First-principles data

formula, space group, system, functional, remark, RPBE-calculated sulfur adsorption energy ΔE_S* [eV]
ε-SnCu3, Pmmn, (001) face, RPBE, -, -0.744
Cu6La5, Cmmm, "(001) face, slab: large", RPBE, -, -3.17
PdSrSi, P213, -, RPBE, −1.80 eV on another face, -2.134
NiAs-type PdTe, -, "(11-20) face, slab: large", RPBE, -, 0.215
PdSe, P42/m, "(121) surface, slab: large", RPBE, -, -0.16
Ga2Ni3Ca, P6/mmm, -, RPBE, −1.86 eV and −2.81 eV on other faces, -1.82
Pd5Se, C2/m, "(21-1) surface, slab: large", RPBE, -, -1.06
Au5Pd7, P-4m2, (113) face, RPBE, -, -1.35
Ni4Ca2Ge3P, P4mm, -, RPBE, −2.33 eV on another face, -1.348
Cu4Zr3Ge2, P-62m, -, RPBE, −2.70 eV on another face, -3.12
GaPt, P4/mmm, "(101) face, slab: large", RPBE, relaxed again into space group Pm-3m, -0.728
TbPt4Ag, Cmmm, "(001) surface, slab: large", RPBE, -, -1.676
Fe4YSi2, Pnnm, (110) face, RPBE, -, -2.04
AlPd6Nb, P4/mmm, -, RPBE, −1.76 eV on another face, -2.121
Sn3PdY3, C2/m, "(010) face, slab: large", RPBE, -, -3.726
CoDySi2, Cmcm, -, RPBE, −2.09 eV on another face, -1.80